Within DD-PBE0 on HSE06 geometries, a complex of nitrogen substituting for oxygen and nitrogen substituting for oxygen in α-Al$_2$O$_3$ (charge +1, spin 1/2, about C1 symmetry, nucleus: Al with 5 O at 1.84 to 1.99 Å and 1 N at 1.93 Å, 1.93 Å from the atom with the most spin) (remark: the isotropic part lacks core polarization) is found to have an isotropic ²⁷Al hyperfine coupling a of -14.3 MHz and an axial ²⁷Al hyperfine coupling b (A∥ = a + 2b) of 1.47 MHz.
the gas-phase dissociative electron attachment e⁻ + BMe2I → BMe2⁻ + I was studied in CCSD(T)//ωB97X-D3(BJ) (remark: not checked against measurements), where its thermochemical threshold energy at 0 K equals 3.49 eV.
Within transition-state theory on optB88-vdW//r2SCAN+rVV10, the reaction HfCp(NMe2)3 → C11H22HfN3* + H* (by C-H scission; HfCp(NMe2)3 = (cyclopentadienyl)tris(dimethylamido)hafnium) at a full inhibitor layer of 1,3-dimethylimidazol-2-ylidene (bound by IMe → C5H7N2* + ½ H2; 3.8 per nm²), less one molecule per cell, on bare (0001) face of ruthenium (1.57 nm² supercell, gas pressure 10 Pa) (remark: not checked against measurements; a product has no bond to the surface, and might desorb; with estimated vibrations) is found to have a log10 of the reverse rate constant in s⁻¹ (250 °C) of 9.1.
Within PBE0-D3(BJ)//ωB97X-D3(BJ), the gas-phase ion-pair formation e⁻ + TiCl4(PMe3) → TiCl4⁻ + PMe3⁺ + e⁻ (remark: not checked against measurements) is found to have a thermochemical threshold energy at 0 K of 5.69 eV.
the loss of one H atom from adsorbed ScHCl$_2$ to the Al/Sc-terminated Al$_3$Sc(111) surface, leaving ScCl$_2$* and H* was studied in rev-vdW-DF2, where its Sc-H distance in the transition state (breaking bond) equals 2.78 Å, its magnitude of the transition state's imaginary frequency (rigid slab) equals 390 cm-1, its net Bader charge on the adsorbate in the transition state equals -0.80 e and its zero-point correction to the forward barrier equals -0.03 eV.
F_O in low-density a-InGaZnO$_4$ (5.24 g/cm³) (charge -1, as a fluoride ion, with two electrons trapped near it, with F bonded to Zn at 1.98 Å, In at 2.20 Å) was studied in r2SCAN meta-GGA (remark: a learned potential made the glass; in a larger cell the conduction band may take its electrons), where its highest harmonic wavenumber of the defect's atoms, with the host held equals 341 cm-1 and its Bader charge of that F equals -0.79 e.
the gas-phase dissociative ionization e⁻ + BMe2(OH) → BMe2⁺ + OH + 2 e⁻ was studied in ωB97M-V//ωB97X-D3(BJ) (remark: not checked against measurements), where its thermochemical threshold energy at 0 K equals 12.29 eV.
Within HSE06 on r2SCAN geometries, an In atom (bonded to 5 O; 3.95 Å from the defect) at interstitial H (charge +1; as a hydroxyl; nearest metals Zn at 2.4 Å, Zn at 2.4 Å, In at 2.5 Å, Zn at 2.8 Å and In at 2.9 Å) in a-InGaZnO (In:Ga:Zn = 5:1:6) (remark: such values missed their lab check, which had only other elements; a learned potential made the glass) is found to have a quadrupole coupling C_Q of ¹¹⁵In of 205 MHz.
the isolated neutral C–Ba diatomic system (lowest-energy state found, ratio of the interatomic potential to the unscreened nuclear repulsion) was studied in scalar-relativistic r2SCAN (remark: not checked against measurements), where its screening function (0.45 Å apart) equals 0.0874, its screening function (0.5 Å apart) equals 0.0722, its screening function (0.6 Å apart) equals 0.0497, its screening function (0.7 Å apart) equals 0.0353, its screening function (0.8 Å apart) equals 0.0256 and its screening function (0.9 Å apart) equals 0.0184.
The reaction N-H* + SiH3(NiPr2) → N-SiH3* + HNiPr2 (first ligand exchange) on α-cristobalite SiO$_2$(101) functionalized with 4.9 NH$_2$ groups per square nanometer (lateral cell size 1.63 nm²) was studied in HSE06-D3(BJ)//r2SCAN+rVV10 (remark: r2SCAN+rVV10 missed its lab check on barriers; the surface is metastable, as it has a lower form), where its activation barrier (from the adsorbed state) equals 1.31 eV, its transition-state energy (relative to the separated reactants) equals 0.61 eV, its reverse barrier (from the adsorbed products) equals 1.28 eV and its overall barrier (largest rise from any state to a later one, desorption included) equals 1.31 eV.
A complex of nitrogen substituting for oxygen and strontium substituting for hafnium in m-HfO$_2$ (charge +2, at a 3-fold site of O, C1 symmetry, local vibrational mode: the 2nd highest of 2) was studied in HSE06 at r2SCAN's lattice (remark: its lab check passed, but had no case like this), where its harmonic wavenumber (96-site cell, one k-point) equals 973 cm-1.
A substitutional tantalum impurity in diamond cubic Si [Fd$\bar{3}$m] (Ta relaxes away from the ideal site, net defect charge +1, phonon scattering by carriers not included) was studied in r2SCAN + T-matrix and Boltzmann transport (remark: this method missed its lab check on dopants that give free carriers), where its threshold defect concentration (lowering the lattice thermal conductivity at 300 K by 10%) equals 1.2e+18 cm⁻³ and its threshold defect concentration (lowering the lattice thermal conductivity at 300 K by 50%) equals 2.6e+19 cm⁻³.